Simulation summary

Mn$_{3}$Fe$_{2}$Pt$_{3}$Ni$_{4}$ (Pm, No. 6) was studied in DFT (PBEsol) (remark: not the ground state), where its mass per unit volume equals 12.49 g/cm3, its nearest-neighbor distance averaged over all atoms equals 2.535 Å, its unit cell dimension a equals 5.163 Å, its lattice parameter b equals 3.632 Å, its lattice parameter c equals 8.160 Å and its β (conventional cell) equals 107.7 deg.